Simulation summary

diamond cubic Si in Fd-3m, B on Si's site next to interstitial C, charge +1, C3v symmetry, local vibrational mode: the highest of 2, mainly a stretch of C-B by RPBE at r²SCAN's lattice (remark: the structure may be metastable in r2SCAN) => harmonic vibrational frequency (64-site supercell, single k-point) 1376 cm⁻¹
amorphous SiO2 surface model (OH coverage = 4.1 nm⁻²), band of the O-H stretch of weakly hydrogen-bonded OH bonded to Si (one mode per cell) at the reacting site after the step O-H* + SiCl4 → O-SiCl3* + HCl, 1.5 nm² surface cell by PBEsol (remark: such values missed their lab check in r2SCAN+rVV10; one small patch, and a learned potential made the glass; the product may have lower forms) => ν̃_harm 3500 cm⁻¹
wurtzite GaN in P6_3mc, B–F defect pair (B_Ga–F_N), charge +2, Cs symmetry, local vibrational mode: the 3rd highest of 9, mostly of atoms other than the defect's B and F by r2SCAN => ν_harm 809 cm⁻¹
β-Si3N4(0001) (NH2: 6.0 nm⁻², NH: 6.0 nm⁻²), band of the umbrella of CH3 bonded to N (3 modes per cell) at the reacting site after the step N-H* + Hf(NEtMe)4 → N-Hf(NEtMe)3* + HNEtMe, 1.5 nm² surface cell by PBEsol (remark: such values missed their lab check in r2SCAN+rVV10; the product may have lower forms) => intensity-weighted mean harmonic frequency 1368 cm⁻¹
H-covered 4H-SiC(0001) with bilayer steps, band of the bend of CH bonded to three Si (4 modes per cell) at the reacting site before the step H* + H* → H2(g) (at two neighbouring atoms of a step's edge (C-H and C-H); with very narrow terraces), 2.6 nm² cell by PBEsol => intensity-weighted mean harmonic frequency 916 cm⁻¹
gaseous PtCl(CO)⁺, singlet, cation of: carbonylchloroplatinum by ωB97X-D3(BJ) => harmonic wavenumber of normal mode 1 of 6 in order of increasing frequency 98 cm⁻¹, harmonic wavenumber of normal mode 2 of 6 in order of increasing frequency 407 cm⁻¹, harmonic wavenumber of normal mode 3 of 6 in order of increasing frequency 416 cm⁻¹, harmonic wavenumber of normal mode 4 of 6 in order of increasing frequency 458 cm⁻¹, harmonic wavenumber of normal mode 5 of 6 in order of increasing frequency 500 cm⁻¹, harmonic wavenumber of normal mode 6 of 6 in order of increasing frequency 2322 cm⁻¹
Ru(0001) with no preadsorbed species, band of the antisymmetric C-H stretch of CH3 bonded to N (the higher in wavenumber of 2 such; 7 modes per cell) at the reacting site after the step Hf(NMe2)4 → Hf(NMe2)3* + NMe2*, 1.0 nm² surface cell by r²SCAN+rVV10 (remark: such values missed their lab check in r2SCAN+rVV10; the product may have lower forms) => intensity-weighted mean harmonic frequency 3002 cm⁻¹, anharmonic vibrational frequency in the Morse approximation 2861 cm⁻¹, harmonic frequency of the deuterated isotopologue (D replacing H) 2222 cm⁻¹
gaseous MgH(OH)⁻, doublet, anion of: hydrido(hydroxo)magnesium by ωB97X-D3(BJ) => harmonic wavenumber of normal mode 1 of 6 in order of increasing frequency 333 cm⁻¹, harmonic wavenumber of normal mode 2 of 6 in order of increasing frequency 376 cm⁻¹, harmonic wavenumber of normal mode 3 of 6 in order of increasing frequency 496 cm⁻¹, harmonic wavenumber of normal mode 4 of 6 in order of increasing frequency 609 cm⁻¹, harmonic wavenumber of normal mode 5 of 6 in order of increasing frequency 1360 cm⁻¹, harmonic wavenumber of normal mode 6 of 6 in order of increasing frequency 3937 cm⁻¹